[r²SCAN+rVV10] Al3BC3 in P63/mmc: shear modulus G = 60 GPa, Young's modulus E = 160 GPa [measured: Al3BC3 (phase not stated): shear modulus = 64 GPa (ceramic), Young's modulus = 163 GPa (ceramic)]
[r²SCAN+rVV10] Ba3BiO in Pm-3m: shear modulus G = 24 GPa, Young's modulus E = 62 GPa
[r²SCAN] AgY in No. 221: shear modulus G = 31 GPa, Young's modulus E = 80 GPa
[r²SCAN+rVV10] B2 CuSc in No. 221: shear modulus G = 46 GPa, Young's modulus E = 119 GPa
[r²SCAN] Mn7GaN2 in P4/mmm: shear modulus G = 79 GPa, Young's modulus E = 194 GPa
[r²SCAN+rVV10] AlAgTe2 in No. 72: shear modulus G = 15 GPa, Young's modulus E = 38 GPa
[r²SCAN] Lu3SbO7 in No. 63: shear modulus G = 99 GPa, Young's modulus E = 251 GPa
[r²SCAN] Re2Fe2Ca3O12 in No. 1: shear modulus G = 77 GPa, Young's modulus E = 198 GPa
[GGA-PBEsol] AlNi7 in No. 139: shear modulus G = 101 GPa, Young's modulus E = 262 GPa
[r²SCAN] Mo3Si4 in No. 139: shear modulus G = 175 GPa, Young's modulus E = 418 GPa
[r²SCAN] Ti3ZnN2 in No. 194: shear modulus G = 118 GPa, Young's modulus E = 289 GPa
[r²SCAN] Ca3MnO4 in C2/m: shear modulus G = 72 GPa, Young's modulus E = 181 GPa
[r²SCAN] TlHgCa2 in No. 38: shear modulus G = 18 GPa, Young's modulus E = 46 GPa
[r²SCAN+rVV10] Al3Ca2Ge in No. 8: shear modulus G = 34 GPa, Young's modulus E = 85 GPa
[r²SCAN+rVV10] Nb3Te4 in No. 176: shear modulus G = 41 GPa, Young's modulus E = 102 GPa
[r²SCAN] CoThC2 in No. 38: shear modulus G = 98 GPa, Young's modulus E = 252 GPa
[r²SCAN+rVV10] ordered MgSe0.5S0.5 in No. 166: shear modulus G = 53 GPa, Young's modulus E = 128 GPa
[r²SCAN+U] ilmenite-type CaPbO3 in R-3: shear modulus G = 48 GPa, Young's modulus E = 127 GPa
[r²SCAN] Sr4Se3 in R-3m: shear modulus G = 19 GPa, Young's modulus E = 48 GPa
[r²SCAN] Zr3N in No. 182: shear modulus G = 66 GPa, Young's modulus E = 171 GPa
[r²SCAN+rVV10] Pt3Ce3Sb4 in No. 220: shear modulus G = 52 GPa, Young's modulus E = 133 GPa
[r²SCAN] TlBrF in No. 6: shear modulus G = 7 GPa, Young's modulus E = 18 GPa
[r²SCAN] Ti4C3N in No. 166: shear modulus G = 211 GPa, Young's modulus E = 502 GPa
[r²SCAN] Ga2AlAsTe3 in P1: shear modulus G = 25 GPa, Young's modulus E = 61 GPa
[r²SCAN] CuGaCl4 in P-42c: shear modulus G = 7 GPa, Young's modulus E = 19 GPa
[r²SCAN+rVV10] Sc2SbTe in No. 194: shear modulus G = 43 GPa, Young's modulus E = 107 GPa
[r²SCAN] Cr2Hf2C3 in No. 12: shear modulus G = 146 GPa, Young's modulus E = 349 GPa
[r²SCAN] Mg5Cd2In5 in C2/m: shear modulus G = 13 GPa, Young's modulus E = 36 GPa
[r²SCAN] Sn2RhNiCa2 in No. 26: shear modulus G = 25 GPa, Young's modulus E = 66 GPa
[r²SCAN+rVV10] cubic Rb3Bi in Fm-3m: shear modulus G = 7 GPa, Young's modulus E = 17 GPa
[r²SCAN+rVV10] RbAlP in C2/m: shear modulus G = 24 GPa, Young's modulus E = 58 GPa
[r²SCAN] Ag3Zr2 in No. 129: shear modulus G = 46 GPa, Young's modulus E = 123 GPa